With r2SCANh, we obtain for Sr12HgCo5Si12O42 (space group P1) (remark: the magnetic order is undecided) a largest atomic moment of 2.50 μB, a magnetisation of 0.03 T and a lead of parallel spins over the best other order of -4 meV per magnetic atom.
Calculations on VSi17N24 (space group Pm) with r2SCAN meta-GGA (remark: the magnetic order is undecided) yield a largest atomic moment of 0.75 μB, a magnetisation of 0.03 T and a lead of parallel spins over the best other order of 0.0 meV per magnetic atom.
Calculations on Lu3C2Sb (space group P6_3/mmc) with r2SCAN meta-GGA (remark: the magnetic order is undecided) yield a largest atomic moment of 0.12 μB, a magnetisation of 0.04 T, a size of the spin polarisation at Fermi level of 53 % and a lead of parallel spins over the best other order of 3 meV per magnetic atom.
Calculations on LaO(O2) (space group Cmcm) with HSE06 hybrid DFT (remark: the magnetic order is undecided) yield a largest atomic moment of 0.34 μB, a magnetisation of 0.00 T and a lead of parallel spins over the best other order of 0.0 meV per magnetic atom.
Calculations on KGd(CO3)2 (space group C2/c) with r2SCAN meta-GGA (remark: the magnetic order is undecided) yield a largest atomic moment of 6.87 μB, a magnetisation of 0.00 T and a lead of parallel spins over the best other order of 0.0 meV per magnetic atom.
With r2SCAN meta-GGA, we obtain for Hf2Zr2Co2In5 (space group Pbam) a largest atomic moment of 1.28 μB, a magnetisation of 0.00 T, a size of the spin polarisation at Fermi level of 0.00 % and a lead of parallel spins over the best other order of -49 meV per magnetic atom.
With r2SCAN meta-GGA, we obtain for Cu2MnTe2 (space group P-3m1) a largest atomic moment of 4.44 μB, a magnetisation of 0.00 T and a lead of parallel spins over the best other order of -17 meV per magnetic atom.
With r2SCAN meta-GGA, we obtain for Mn2Co3Si (space group P6_3/mmc) a largest atomic moment of 3.74 μB, a magnetisation of 1.99 T, a size of the spin polarisation at Fermi level of 49 % and a lead of parallel spins over the best other order of 51 meV per magnetic atom.
With HSEsol, we obtain for Be26PdSe27 (space group F-43m) (remark: the magnetic order is undecided) a largest atomic moment of 0.69 μB and a magnetisation of 0.03 T.
Calculations on LiSr3RuO6 (space group R-3c) with r2SCAN meta-GGA yield a largest atomic moment of 1.57 μB, a magnetisation of 0.00 T and a lead of parallel spins over the best other order of -28 meV per magnetic atom.
With r2SCAN+rVV10, we obtain for V3Sb4 (space group C2/m) a largest atomic moment of 1.91 μB, a magnetisation of 0.00 T, a size of the spin polarisation at Fermi level of 0.00 % and a lead of parallel spins over the best other order of -46 meV per magnetic atom.
With r2SCAN+U, we obtain for Sr16Ni15MnO48 (space group Cm) (remark: the magnetic order is undecided) a largest atomic moment of 2.55 μB, a magnetisation of 0.04 T and a lead of parallel spins over the best other order of 0.0 meV per magnetic atom.
Calculations on Co5Al6 (space group Immm) with r2SCAN meta-GGA (remark: the magnetic order is undecided) yield a largest atomic moment of 0.52 μB, a magnetisation of 0.00 T, a size of the spin polarisation at Fermi level of 0.00 % and a lead of parallel spins over the best other order of -4 meV per magnetic atom.
Calculations on NbNi12Ga3 (space group P4/mmm) with r2SCAN meta-GGA (remark: the magnetic order is undecided) yield a largest atomic moment of 0.43 μB, a magnetisation of 0.12 T, a size of the spin polarisation at Fermi level of 66 % and a lead of parallel spins over the best other order of 0.0 meV per magnetic atom.
With r2SCAN meta-GGA, we obtain for LiGd2RuO6 (space group P2_1/c) a largest atomic moment of 6.85 μB, a magnetisation of 0.00 T and a lead of parallel spins over the best other order of -14 meV per magnetic atom.
With r2SCAN+U, we obtain for Ca8La8Mn7Fe8ScO48 (space group P1) a largest atomic moment of 3.92 μB, a magnetisation of 0.77 T, a size of the spin polarisation at Fermi level of 100 % and a lead of parallel spins over the best other order of 10 meV per magnetic atom.